Relaxed structures from a DFT study of a free-standing 2.04 nm diameter [100] nanowire of MoSi2 (I4/mmm); 78 atoms per repeat

They can include metastable forms, forms that only their symmetry keeps from distorting, and reference structures, such as a clean host or a free molecule. Many lattices were held, and may come from another functional.

A wire (26 Mo and 52 Si atoms), relaxed in PBEsol:
78
Lattice="3.2033 0 0 0 30.9 0 0 -15.45 26.7602" pbc="T F F"
Si 1.602 4.954 4.402
Si 1.602 8.219 4.356
Si 1.602 11.514 4.441
Mo 0 6.613 5.563
Mo 0 9.83 5.563
Mo 0 3.469 5.656
Mo 0 12.993 5.697
Si 1.602 8.217 6.842
Si 1.602 1.926 6.864
Si 1.602 5.013 6.882
Si 1.602 11.425 6.903
Si 1.602 14.523 6.959
Si 0 6.627 8.148
Si 0 0.212 8.196
Si 0 3.442 8.172
Si 0 9.802 8.157
Si 0 12.985 8.211
Si 0 16.254 8.316
Mo 1.602 1.871 9.45
Mo 1.602 -1.192 9.548
Mo 1.602 5.044 9.48
Mo 1.602 8.197 9.453
Mo 1.602 11.346 9.484
Mo 1.602 14.496 9.51
Si 0 0.237 10.745
Si 0 3.455 10.754
Si 0 6.62 10.755
Si 0 9.79 10.762
Si 0 12.96 10.798
Si 0 16.12 10.826
Si 1.602 -1.229 11.977
Si 1.602 1.847 12.077
Si 1.602 5.027 12.09
Si 1.602 8.198 12.086
Si 1.602 11.373 12.093
Si 1.602 14.59 12.089
Mo 0 0.258 13.38
Mo 0 3.427 13.38
Mo 0 6.61 13.38
Mo 0 9.764 13.38
Mo 0 12.927 13.38
Mo 0 16.027 13.38
Si 1.602 1.847 14.683
Si 1.602 5.027 14.671
Si 1.602 8.198 14.674
Si 1.602 11.373 14.667
Si 1.602 14.59 14.671
Si 1.602 -1.23 14.784
Si 0 16.12 15.934
Si 0 0.237 16.015
Si 0 3.455 16.006
Si 0 6.62 16.006
Si 0 9.79 15.998
Si 0 12.96 15.962
Mo 1.602 -1.192 17.212
Mo 1.602 1.871 17.31
Mo 1.602 5.044 17.281
Mo 1.602 8.197 17.307
Mo 1.602 11.346 17.276
Mo 1.602 14.496 17.25
Si 0 16.254 18.444
Si 0 12.985 18.549
Si 0 0.212 18.564
Si 0 3.442 18.588
Si 0 6.627 18.612
Si 0 9.802 18.603
Si 1.602 14.523 19.801
Si 1.602 1.926 19.896
Si 1.602 5.013 19.878
Si 1.602 8.217 19.918
Si 1.602 11.425 19.857
Mo 0 3.469 21.105
Mo 0 12.993 21.063
Mo 0 6.613 21.197
Mo 0 9.83 21.197
Si 1.602 11.514 22.32
Si 1.602 4.954 22.358
Si 1.602 8.219 22.405

A wire (26 Mo and 52 Si atoms), relaxed in r2SCAN:
78
Lattice="3.2033 0 0 0 30.9 0 0 -15.45 26.7602" pbc="T F F"
Si 1.602 8.224 4.346
Si 1.602 4.92 4.392
Si 1.602 11.561 4.438
Mo 0 6.601 5.545
Mo 0 9.851 5.547
Mo 0 3.432 5.646
Mo 0 13.04 5.694
Si 1.602 8.22 6.823
Si 1.602 1.898 6.867
Si 1.602 4.989 6.865
Si 1.602 11.456 6.893
Si 1.602 14.561 6.977
Si 0 6.621 8.131
Si 0 9.814 8.142
Si 0 0.174 8.199
Si 0 3.422 8.164
Si 0 13.011 8.21
Si 0 16.311 8.339
Mo 1.602 1.842 9.445
Mo 1.602 8.195 9.44
Mo 1.602 -1.242 9.548
Mo 1.602 5.027 9.469
Mo 1.602 11.36 9.478
Mo 1.602 14.523 9.515
Si 0 0.195 10.737
Si 0 3.437 10.749
Si 0 6.615 10.744
Si 0 9.795 10.752
Si 0 12.977 10.797
Si 0 16.145 10.819
Si 1.602 -1.245 11.974
Si 1.602 1.823 12.076
Si 1.602 5.015 12.087
Si 1.602 8.197 12.082
Si 1.602 11.382 12.091
Si 1.602 14.617 12.091
Mo 0 0.228 13.38
Mo 0 3.41 13.38
Mo 0 6.603 13.38
Mo 0 9.768 13.38
Mo 0 12.942 13.38
Mo 0 16.066 13.38
Si 1.602 1.823 14.684
Si 1.602 5.015 14.673
Si 1.602 8.197 14.678
Si 1.602 11.382 14.669
Si 1.602 14.617 14.669
Si 1.602 -1.245 14.786
Si 0 16.145 15.941
Si 0 0.195 16.023
Si 0 3.437 16.011
Si 0 6.615 16.017
Si 0 9.795 16.008
Si 0 12.978 15.963
Mo 1.602 -1.242 17.212
Mo 1.602 14.523 17.245
Mo 1.602 1.842 17.315
Mo 1.602 5.027 17.291
Mo 1.602 8.195 17.321
Mo 1.602 11.36 17.283
Si 0 16.311 18.421
Si 0 0.174 18.561
Si 0 3.422 18.597
Si 0 6.62 18.629
Si 0 9.814 18.618
Si 0 13.011 18.55
Si 1.602 14.561 19.783
Si 1.602 1.898 19.893
Si 1.602 4.989 19.895
Si 1.602 8.22 19.937
Si 1.602 11.456 19.867
Mo 0 3.432 21.115
Mo 0 13.04 21.066
Mo 0 6.601 21.216
Mo 0 9.85 21.213
Si 1.602 11.561 22.322
Si 1.602 4.92 22.368
Si 1.602 8.224 22.414

A wire (26 Mo and 52 Si atoms, net moment 2.7 μB), relaxed in r2SCAN:
78
Lattice="3.2033 0 0 0 30.9 0 0 -15.45 26.7602" pbc="T F F"
Si 1.602 8.227 4.35
Si 1.602 4.928 4.399
Si 1.602 11.561 4.442
Mo 0 6.604 5.549
Mo 0 9.852 5.55
Mo 0 3.431 5.65
Mo 0 13.042 5.697
Si 1.602 8.223 6.828
Si 1.602 1.899 6.873
Si 1.602 4.991 6.871
Si 1.602 11.458 6.896
Si 1.602 14.563 6.98
Si 0 6.622 8.136
Si 0 9.816 8.146
Si 0 0.18 8.206
Si 0 3.423 8.169
Si 0 13.013 8.213
Si 0 16.318 8.348
Mo 1.602 8.198 9.442
Mo 1.602 1.834 9.451
Mo 1.602 5.028 9.471
Mo 1.602 11.362 9.479
Mo 1.602 14.524 9.517
Mo 1.602 -1.256 9.555
Si 0 3.433 10.75
Si 0 6.615 10.745
Si 0 0.189 10.756
Si 0 9.797 10.754
Si 0 12.98 10.799
Si 0 16.149 10.82
Si 1.602 -1.285 12.007
Si 1.602 1.828 12.079
Si 1.602 5.016 12.088
Si 1.602 8.198 12.083
Si 1.602 11.383 12.092
Si 1.602 14.618 12.092
Mo 0 0.231 13.38
Mo 0 3.413 13.38
Mo 0 6.606 13.38
Mo 0 9.77 13.38
Mo 0 12.945 13.38
Mo 0 16.069 13.38
Si 1.602 1.828 14.681
Si 1.602 5.016 14.672
Si 1.602 8.198 14.677
Si 1.602 11.383 14.669
Si 1.602 14.618 14.669
Si 1.602 -1.285 14.753
Si 0 16.149 15.94
Si 0 0.189 16.004
Si 0 3.433 16.01
Si 0 6.615 16.015
Si 0 9.797 16.006
Si 0 12.98 15.962
Mo 1.602 -1.256 17.206
Mo 1.602 14.524 17.243
Mo 1.602 1.834 17.309
Mo 1.602 5.028 17.289
Mo 1.602 8.198 17.318
Mo 1.602 11.362 17.281
Si 0 16.318 18.413
Si 0 13.013 18.548
Si 0 0.18 18.554
Si 0 3.422 18.591
Si 0 6.622 18.625
Si 0 9.816 18.614
Si 1.602 14.563 19.78
Si 1.602 1.899 19.887
Si 1.602 4.991 19.89
Si 1.602 8.223 19.932
Si 1.602 11.458 19.864
Mo 0 3.431 21.11
Mo 0 13.042 21.063
Mo 0 6.604 21.212
Mo 0 9.852 21.211
Si 1.602 11.561 22.318
Si 1.602 4.928 22.362
Si 1.602 8.227 22.411
